Calculated properties

Calculations on Ba₂CuTeO₆ (P1̄) with r2SCAN yield an isochoric specific heat at 298 K of 0.361 J/(g K).